Simulation summary

When Sn4AuNi2 (R-3m) is calculated with HSE03, the electronic DOS in a window of about ±0.4 eV centered on the Fermi energy is 0.308 states/eV per atom.

We ran DFT-PBEsol on a neutral Mg vacancy in MgTi2C (P63/mmc) (32-atom cell) and found that its electronic DOS in a window of about ±0.4 eV centered on the Fermi energy is 0.762 states/eV per atom.

We ran DFT-HSE06 on Au4Sr2Ge3Sb (C222) and found that its electronic DOS in a window of about ±0.4 eV centered on the Fermi energy is 0.318 states/eV per atom.

When a Ge-for-Ga substitution (site 2 of 3) in Ga4Zn3La2Mg (C222) (site fraction 1/12) is calculated with DFT-HSE06, the electronic DOS in a window of about ±0.4 eV centered on the Fermi energy is 0.265 states/eV per atom.

We ran DFT-PBEsol on a neutral Rh antisite on the Ti site in Rh6TiHf (P4/mmm) (cell size N_atoms = 32) and found that its electronic DOS in a window of about ±0.4 eV centered on the Fermi energy is 0.891 states/eV per atom.

We ran rev-vdW-DF2 on In3Rh2La3 (P31m) and found that its electronic DOS in a window of about ±0.4 eV centered on the Fermi energy is 0.737 states/eV per atom.

We ran DFT-PBEsol on a Hg-for-Al substitution (site 3 of 8) in Al8MoTaTi2 (Pmm2) (site fraction 1/16) and found that its electronic DOS in a window of about ±0.4 eV centered on the Fermi energy is 0.536 states/eV per atom.

We ran DFT (LDA) on MgAg5Ga6 (C2/m) and found that its electronic DOS in a window of about ±0.4 eV centered on the Fermi energy is 0.333 states/eV per atom.

We ran DFT-r2SCAN on Cu substituting for Pd in CsPdF6 (R-3m) (1 in 8) and found that its electronic DOS in a window of about ±0.4 eV centered on the Fermi energy is 0.575 states/eV per atom, its degree of spin polarisation around EF is -55.06 %, its total spin magnetic moment of the cell is 7 Bohr magnetons and its maximum local spin moment is 0.416 Bohr magnetons.

When a Ga-for-Cu substitution (site 2 of 2) in Cu3SbSe4 (I-42m) (site fraction 1/12) is calculated with DFT-PBEsol, the electronic DOS in a window of about ±0.4 eV centered on the Fermi energy is 0.393 states/eV per atom.

When Ni4PtMn3 (Cmmm) is calculated with DFT-r2SCAN, the electronic DOS in a window of about ±0.4 eV centered on the Fermi energy is 0.682 states/eV per atom, the degree of spin polarisation around EF is -27.48 %, the G_Hill is 73.22 GPa, the VRH Young's modulus is 192.5 GPa, the maximum local spin moment is 3.821 Bohr magnetons and the polycrystalline Poisson's ratio ν (Hill average) is 0.315.

We ran DFT-HSE06 on a Sn-for-Ga substitution in GaRh2BaAs (I4mm) (site fraction 1/5) and found that its electronic DOS in a window of about ±0.4 eV centered on the Fermi energy is 0.250 states/eV per atom.

When a neutral Zr vacancy in Zr2IrCo3 (R-3m) (24-atom cell) is calculated with DFT-PBEsol, the electronic DOS in a window of about ±0.4 eV centered on the Fermi energy is 1.260 states/eV per atom, the total spin magnetic moment of the cell is 0.000 Bohr magnetons and the maximum local spin moment is 0.001 Bohr magnetons.

When a neutral Te self-interstitial in SnHf2S5Te (P3m1) (cell size N_atoms = 36) is calculated with DFT-r2SCAN (remark: doubtful), the electronic DOS in a window of about ±0.4 eV centered on the Fermi energy is 0.094 states/eV per atom.

We ran SOGGA11 on a neutral N vacancy (site 4 of 4) in Ti4NbCN4 (R3m) (40-atom cell) and found that its electronic DOS in a window of about ±0.4 eV centered on the Fermi energy is 0.402 states/eV per atom.

When a neutral vacancy on the Rh sublattice (site 2 of 2) in beta-Bi2Rh (cell size N_atoms = 24) is calculated with DFT-HSE06, the electronic DOS in a window of about ±0.4 eV centered on the Fermi energy is 0.290 states/eV per atom.

We ran DFT-r2SCAN on TaIr5 (Cmmm) and found that its electronic DOS in a window of about ±0.4 eV centered on the Fermi energy is 0.641 states/eV per atom.

When a neutral Nb interstitial in Ti3NbN (Pm-3m) (35-atom cell) is calculated with r2SCAN+D3(BJ)+SOC, the electronic DOS in a window of about ±0.4 eV centered on the Fermi energy is 0.722 states/eV per atom.

When a neutral vacancy on the Sr sublattice (site 2 of 4) in RhIrSr6 (Amm2) (cell size N_atoms = 24) is calculated with r2SCAN+D3(BJ)-ATM+SOC, the electronic DOS in a window of about ±0.4 eV centered on the Fermi energy is 0.589 states/eV per atom.

When Mg substituting for Ag in Au3Ag2Sn2 (C2/m) (1 in 8) is calculated with DFT-HSE06, the electronic DOS in a window of about ±0.4 eV centered on the Fermi energy is 0.256 states/eV per atom.

When a Pd-for-Au substitution in InAgAu2Y3Mg2 (Cm) (site fraction 1/6) is calculated with DFT-HSE06, the electronic DOS in a window of about ±0.4 eV centered on the Fermi energy is 0.552 states/eV per atom.

When Cd substituting for Al in Ti2TaAlC2 (P-3m1) (12.5% Cd) is calculated with DFT-r2SCAN, the electronic DOS in a window of about ±0.4 eV centered on the Fermi energy is 0.332 states/eV per atom.

When a S-for-As substitution (next to 1 Al and 3 Ga) in AlGa2N2As (P3m1) (25% S-doped) is calculated with r2SCAN+SOC (remark: doubtful: the cells may differ in a second way, such as a distortion that only some of them made, so their differences needn't come from the stated change), the electronic DOS in a window of about ±0.4 eV centered on the Fermi energy is 0.128 states/eV per atom.

When a Hg-for-Al substitution (next to 6 Al, 3 Ta and 3 Ti) in Al2Ta2Ti3C3 (R3m) (site fraction 1/8) is calculated with DFT-PBEsol, the electronic DOS in a window of about ±0.4 eV centered on the Fermi energy is 0.355 states/eV per atom.

When MoCoSi (Pnma) is calculated with AM05, the electronic DOS in a window of about ±0.4 eV centered on the Fermi energy is 0.832 states/eV per atom.

When Cu substituting for Ni in NiGa5 (I4/mcm) (1 in 4) is calculated with DFT-HSE06 (remark: doubtful), the electronic DOS in a window of about ±0.4 eV centered on the Fermi energy is 0.194 states/eV per atom.

When Cu2Al2Rh (P4/m) is calculated with DFT-PBEsol, the electronic DOS in a window of about ±0.4 eV centered on the Fermi energy is 0.372 states/eV per atom.

We ran r2SCAN+SOC on Al3ZnPd4La2 (C222) and found that its electronic DOS in a window of about ±0.4 eV centered on the Fermi energy is 0.648 states/eV per atom.

We ran MS-B86bl on an O-for-N substitution (next to 3 Nb and 3 Ta) in Nb4TaHfN6 (P-6m2) (site fraction 1/24) and found that its electronic DOS in a window of about ±0.4 eV centered on the Fermi energy is 0.197 states/eV per atom.

When an Ag-for-Cu substitution in Cu2PtCo2 (C2/m) (site fraction 1/14) is calculated with DFT-PBEsol, the electronic DOS in a window of about ±0.4 eV centered on the Fermi energy is 0.910 states/eV per atom, the degree of spin polarisation around EF is -53.83 %, the total spin magnetic moment of the cell is 24.01 Bohr magnetons and the maximum local spin moment is 1.701 Bohr magnetons.

We ran DFT (LDA) on Y2Rh3Sn5 (P21) and found that its electronic DOS in a window of about ±0.4 eV centered on the Fermi energy is 0.444 states/eV per atom.

When Li3BaNb4O12 (Im-3) is calculated with r2SCAN+rVV10+SOC, the electronic DOS in a window of about ±0.4 eV centered on the Fermi energy is 0.141 states/eV per atom.